First-principles data

## A-La$_2$O$_3$, germanium substitutional on lanthanum, most stable configuration of each charge state
r2SCAN meta-GGA results
remark: not checked against measurements
relaxation volume (charge -1, Fermi level at the valence band top): 4.0 Å³
relaxation volume (charge -1, Fermi level at the conduction band bottom): 3.7 Å³
slope of the formation energy with tensile biaxial strain in the (001) plane (charge -1, Fermi level at the valence band top): -31 meV/%
slope of the formation energy with tensile strain under uniaxial stress along [100] (charge -1, Fermi level at the valence band top, minimum over orientations): -12 meV/%
slope of the formation energy with tensile strain under uniaxial stress along [100] (charge -1, Fermi level at the valence band top, maximum over orientations): -3 meV/%

## clean Cu(111) surface versus an a-SiO$_2$ surface with 4.1 OH groups per nm², initial uptake of HfCl4 after the inhibitor butyl(dimethylamino)dimethylsilane (100 Pa; a layer with a one-molecule gap in each cell wherever it stays), 10 Pa precursor partial pressure
transition-state theory on r²SCAN+rVV10 (no better than guessing on published processes) results
remark: this method missed its lab check on sticking probabilities; first steps on ideal surfaces, not a film's selectivity; one patch of a glass that a learned potential made; the slab has a lower form; this approach missed its lab check on selectivity; uptake on Cu(111) is rough; uptake on SiO2 may be too high
log10 of the uptake rate on Cu(111) over that on SiO2 (150 °C): 0.5

## corundum (Al$_2$O$_3$), lithium substitutional on aluminum, most stable configuration of each charge state
DD-r²SCAN results
remark: not checked against measurements
transition level above valence band (0/-1): 1.93 eV
pressure coefficient of the transition level's height above the valence band (0/-1): 3 meV/GPa
pressure coefficient of the transition level's depth below the conduction band (0/-1): 47 meV/GPa

## amorphous Ga$_2$O$_3$, O atom (bonded to 3 Ga; 2.90 Å from the defect) at an O vacancy holding one H (charge -1; as H on metal; the missing O was bonded to 3 Ga; nearest metals Ga at 1.6 Å, Ga at 1.9 Å, Ga at 2.4 Å, Ga at 3.2 Å and Ga at 3.5 Å)
r2SCAN meta-GGA results
remark: such values missed their lab check; a learned potential made the glass; metals trap two of the electrons, and in HSE06 such forms are almost never as stable as charge +1
quadrupole coupling C_Q of ¹⁷O: 3.80 MHz
field-gradient asymmetry η: 0.49

## H-terminated Si(001)-(2×1) with one subsurface C atom directly below the reaction site, reaction H* + H* → H2(g) (recombinative desorption) at the two atoms of one dimer (Si-H and Si-H), A = 2.36 nm² per surface cell
r²SCAN+rVV10 results
zero-point correction to the activation barrier: -0.10 eV
zero-point correction to the reaction energy (to the separated products): -0.17 eV

## W(110) bearing 8.0 terrace O per nm², etch step *WO + *O → WO2(g) (the W is an adatom, and takes O from the terrace), surface area of 1.13 nm² per cell
RPBE//r²SCAN+rVV10 results
remark: not checked against measurements
reaction energy (to the separated products): 3.85 eV
reaction energy (to the adsorbed products, before desorption): 0.17 eV
desorption energy of the gaseous product: 3.68 eV
reaction energy (to the adsorbed product in its lowest form found): -0.16 eV
desorption energy of the gaseous product (from its lowest adsorbed form found): 4.01 eV

## GaN, iron interstitial
HSE06 hybrid DFT results
remark: a lower state may be missing; a further charge may be stable; this method missed its lab check
lowest stable charge: 0.00 e

## Si-terminated NbSi$_2$(10$\bar{1}$2) with an adlayer of CN, in-plane cell area 1.53 nm²
r²SCAN+rVV10//rev-vdW-DF2 results
remark: not checked against measurements; the surface itself rearranges; lies above a mixture of thinner and denser layers in rev-vdW-DF2
mean formation energy per adsorbate (11.1 per nm², against CH4(g), NH3(g) and H2(g)): 2.78 eV

## Y,Gd-codoped m-Hf$_{0.5}$Zr$_{0.5}$O$_2$ (P21/c), 6.25% Y and 6.25% Gd per cation site, compensating V_O on 3.12% of O sites, fully relaxed Hf$_{14}$Zr$_{14}$Y$_2$Gd$_2$O$_{62}$ supercell, one special quasi-random structure
DFT-LDA results
remark: not checked against measurements; 4f levels left out
calculated band gap (counting any defect levels): 3.58 eV

## C_Rh substitutional defect 0.5 Å beneath the Si-terminated MnP-type RhSi(011) surface, lattice parameters b < a < c, C moves off the lattice site on relaxation
BEEF-vdW on rescaled rev-vdW-DF2 geometries results
remark: the same calculation in rev-vdW-DF2 missed its lab check on pure metals; reference state: a whole plane shifted sideways, so it may depend on the slab's size
segregation energy (from the like site 3.3 Å deep, negative if this site is favored): -0.13 eV

## nitrogen-on-oxygen substitutional defect in amorphous indium-gallium-zinc oxide (In:Ga:Zn molar ratio of 4:2:3), at an O site with original In–O bond lengths of 2.07, 2.10 and 2.17 Å
HSE06 (relaxed in HSE06) results
remark: a learned potential made the glass; not checked against measurements, and a related check on crystals missed; one site in one model
effective correlation energy U: 0.27 eV

## reaction Ti(CH3CH(CH3)O)4(g) + 2 SiH3N(CH3)2(g) → TiSi2(s) + 4 CH3C(CH3)O(g) + 2 CH3NCH2(g) + 6 H2(g)
rev-vdW-DF2 results
remark: this method missed its lab check, putting depositions too far uphill
electronic reaction energy: 8.12 eV
reaction free energy with each gas at 1 bar (200 °C): 0.93 eV
reaction free energy with each gas at 1 bar (300 °C): -0.32 eV
reaction free energy with each gas at 1 bar (400 °C): -1.58 eV

## alpha-quartz SiO$_2$ (space group P3$_2$21, No. 154), pair made of a carbon substitutional on silicon and a fluorine substitutional on oxygen, charge 0, C1 symmetry, local vibrational mode: the highest of 4, mainly a stretch of O-C
r2SCAN meta-GGA results
remark: its lab check passed, but had no case like this
isotope shift of the harmonic wavenumber (¹³C in place of ¹²C at the defect's C): -14.8 cm-1
isotope shift of the harmonic wavenumber (¹⁸O in place of ¹⁶O at an O 1.35 Å from the defect's C): -32.0 cm-1

## Al atom inserted into amorphous Zr$_2$Al$_2$O$_7$, total charge +3, sample mean over the set of cells
r2SCAN meta-GGA results
remark: a learned potential made the glass
Bader charge of Al (at the start of migration): 2.58 e
net spin moment (at the start of migration): 0 μB
distance from Al to its nearest atom (at the start of migration): 1.77 Å
strain energy of the glass (at the start of migration): 6.13 eV

## khatyrkite (CuAl$_2$), gold substitutional on copper
GGA-PBEsol results
remark: not checked against measurements
change in formation energy at a hydrostatic volume change of -1.5%: 93 meV
change in formation energy at a hydrostatic volume change of +1.5%: -87 meV
change in formation energy at -2% biaxial strain in the (001) plane: 129 meV
change in formation energy at +2% biaxial strain in the (001) plane: -95 meV
change in formation energy at -1% strain under uniaxial stress along [100]: 19 meV
change in formation energy at +1% strain under uniaxial stress along [100]: -17 meV

## reaction IrF(CO)(g) + e⁻ → IrF⁻(g) + CO(g)
ωB97M-V//ωB97X-D3(BJ) results
remark: not checked against measurements
thermochemical threshold energy at 0 K: 0.94 eV

## gaseous MoCp, name: (cyclopentadienyl)molybdenum
ωB97X-D3(BJ) results
Hirshfeld charge on the Mo atom: 0.26 e
Hirshfeld charge on the cyclopentadienyl ligand: -0.26 e
Hirshfeld spin population on the Mo atom: 4.59
Hirshfeld spin population on the cyclopentadienyl ligand: 0.40

## MoOCl4 adsorbed on Mo(110) precovered with 10.7 H per nm², 1.12 nm² cell
rev-vdW-DF2 results
remark: an adsorbed state may be short-lived; it may split as it lands
net Bader charge on the adsorbate: -1.99 e
work function change on adsorption: 0.83 eV
highest harmonic wavenumber of the adsorbate: 486 cm-1

## Ti(CH$_3$CH(CH$_3$)O)(NH)/TiN(100) (N/Ti-terminated)
optB88-vdW//rev-vdW-DF2 results
remark: the same calculation in rev-vdW-DF2 missed its lab check
formation energy (against Ti(s), CH4(g), H2O(g), NH3(g) and H2(g)): -0.43 eV

## amorphous InGaZnO$_4$, O atom (bonded to 2 Ga and 1 Zn; 3.30 Å from the defect) at an O vacancy holding one H (charge +1; as H on metal; the missing O was bonded to 1 In and 2 Zn; nearest metals Zn at 2.0 Å, In at 2.1 Å, Zn at 2.3 Å, Ga at 2.8 Å and Ga at 3.0 Å)
r2SCAN meta-GGA results
remark: such values missed their lab check; a learned potential made the glass
quadrupole coupling C_Q of ¹⁷O: 6.12 MHz
field-gradient asymmetry η: 0.18

## NbRh3 (space group P63/mmc)
r²SCAN + SOC results
remark: not checked against measurements
electron-phonon coupling constant λ: 0.293
transport electron-phonon coupling constant λ_tr (along a): 0.285
transport electron-phonon coupling constant λ_tr (along c): 0.300
logarithmic average phonon energy ω_log: 21.2 meV

## fluorine-terminated rutile SnO$_2$(110) at 9.3 F nm⁻², ligand transfer F* + BCl3 → Cl* + BFCl2, which hands Cl to a top Sn atom (originally bonded to 5 O and 1 F), surface area of 1.29 nm² per cell
r²SCAN+rVV10 results
remark: this method missed its lab check on barriers; its electronic state is in doubt; sensitive to the slab's thickness
activation barrier (from the adsorbed state): 0.58 eV
transition-state energy (relative to the separated reactants): 0.16 eV
reverse barrier (from the adsorbed products): 1.30 eV
overall barrier (largest rise from any state to a later one, desorption included): 0.58 eV

## non-crystalline Si$_3$N$_4$ with 4.3 surface NH$_2$ and 4.3 surface NH per square nanometer, reaction N-H* + Ru(EtCp)2 → N-Ru(EtCp)* + EtCpH (Ru(EtCp)2 = bis(ethylcyclopentadienyl)ruthenium) at a full inhibitor layer of butylamine (bound by BuNH2 → C4H11N*; 1.7 per nm²), less one molecule per cell,, A = 1.16 nm² per cell
HSE06-D3(BJ)//r²SCAN+rVV10 results
remark: not checked against measurements; its edge-sharing tetrahedra may be unusually reactive; one patch of a glass that a learned potential made; the slab has a lower form
reaction energy (from the separated reactants to the adsorbed products): 1.38 eV

## HfCp(NMe2)3 adsorbed on hydroxylated monoclinic ZrO2(-111), with 4.5 bridging OH per nm², coverage 0.75 × 10¹⁴ cm⁻², molecular state
ωB97M-V//r²SCAN+rVV10 results
remark: not checked against measurements; at best metastable, as a reacted form is lower in r2SCAN+rVV10
adsorption energy (negative if bound): -1.48 eV

## HfCp2Me2 adsorbed on bare Ru(0001), coverage 0.99 × 10¹⁴ cm⁻², molecular state
r²SCAN+rVV10 results
remark: at best metastable, as a reacted form is lower in r2SCAN+rVV10
shortest bond from adsorbate C to surface Ru: 2.18 Å
largest change in Hf-C bond length on adsorption: 0.077 Å
largest change in C-C bond length on adsorption: 0.068 Å

## dissociation of adsorbed CHOH into adsorbed COH and H on Rh(211)
harmonic transition-state theory on rev-vdW-DF2 results
remark: this method missed its lab check on barriers; no saddle, as the path falls straight to the products
log10 of the forward rate constant in s⁻¹ (200 °C): 9.8
log10 of the forward rate constant in s⁻¹ (300 °C): 10.5
log10 of the forward rate constant in s⁻¹ (400 °C): 10.9
log10 of the backward rate constant in s⁻¹ (300 °C, per site at unit coverages): 5.3

## Ir (space group Fm$\bar{3}$m, No. 225), substrate-free layer, 1.09 nm thick, parallel to the (110) plane, 8 atomic layers thick, top surface covered by an ordered hydrogen overlayer at 9.5 atoms nm⁻², T = 300 K, current ∥ [1$\bar{1}$0]
r2SCAN meta-GGA results
remark: not checked against measurements; for the clean film: a lower magnetic state may have been missed; for the clean film: magnetic here, unlike the bulk, perhaps spuriously; for the clean film: functionals differ widely on its moments
ratio to the clean film's ballistic conductance (along the same crystal direction): 1.06

## gaseous Mo(allyl)2, name: bis(allyl)molybdenum
ωB97M-V//ωB97X-D3(BJ) results
remark: a ground state's spin is unsure
electronic energy of the quintet relative to the triplet: 0.10 eV
electronic energy of the singlet relative to the triplet: 0.22 eV

## amorphous In-Ga-Zn-O (In:Ga:Zn = 5:1:3), H atom (neighbours In at 1.85 Å (which has 4 O), In at 2.17 Å (5 O); nearest O at 2.79 and 2.86 Å) at an O vacancy holding one H (charge +1; as H on metal; the missing O was bonded to 3 In and 1 Zn; nearest metals In at 1.9 Å, In at 2.5 Å, In at 2.5 Å, Zn at 2.6 Å and In at 3.3 Å)
r2SCAN meta-GGA results
remark: such values missed their lab check, which had only other elements; a learned potential made the glass; includes a lasting rearrangement of the glass
quadrupole coupling C_Q of ²H: 0.054 MHz
field-gradient asymmetry η: 0.02

## Ta-substituted InGaZnO$_4$ (R3m, 25% of the In sublattice, 3.1×10²¹ cm⁻³), crystalline, separate Ga and Zn layers, periodic dopants (q = 0), undoped r2SCAN cell, w/o SOC
LAK on r²SCAN geometries results
remark: the same calculation in HSE06 missed its lab check
optical effective mass along c (undoped host with as many electrons in rigid bands): 0.960 m_e
optical effective mass perpendicular to c (undoped host with as many electrons in rigid bands): 0.555 m_e

## the second intermediate in the aqueous cleavage of the In-As bond of In(OH)2(H2O)-AsH2 (a cluster model of InAs) by HCl, 3 further explicit waters, etchant at 1 mol/L, its parts already together, a path on which the metal first binds the new group; at this point: with the bond whole and a new group other than water on the metal
ωB97M-V/SMD//B3LYP-D4 results
In-As Wiberg bond order (bond to the leaving group): 0.48
intrinsic atomic orbital charge on the central In: 1.35 e
intrinsic atomic orbital charge on the leaving As: 0.29 e
In-Cl Wiberg bond order (new bond): 0.67

## Σ25 (430)[001] symmetric tilt grain boundary in diamond-cubic Si
r2SCAN meta-GGA results
remark: may depend on the cell's size
shortest Si-Si distance: 2.29 Å